crystal & system & theory & remark & result \\
\hline
bond scission of adsorbed CCHCHO that gives CHCHC* and O* on platinum (111) & - & RPBE//rev-vdW-DF2 & not checked against measurements & energy change of the surface reaction, each species adsorbed on its own 1.10 eV \\
hydroxylated bixbyite In$_2$O$_3$(111), OH_br density = 3.4 nm⁻² (br = bridging) & reaction OH* + HCOOH → O2CH* + H2O (surface group's replacement), surface supercell of 1.78 nm² & ωB97M-V//r2SCAN+rVV10 & not checked against measurements; the product isn't quite the equation's & ΔE$_{rxn}$ from the separated reactants to the separated products -0.88 eV; reaction energy to the adsorbed product state, referenced to the separated reactants, before desorption -1.57 eV; desorption energy of the gas-phase product 0.69 eV \\